PBE run on W2Se3Te [C2/m], sheet, 2 layers finished: hole conductivity effective mass (directional harmonic mean) = 0.424 mₑ
PBEsol run on SnGeO4, (100)-oriented film, thickness ≈ 10 Å, indexed as {110} in the underlying tetragonal cell, Te substituted for the outermost O (remark: doubtful) finished: D(E) averaged from about 0.2 eV below to about 0.2 eV above E_F = 0.118 states/eV per atom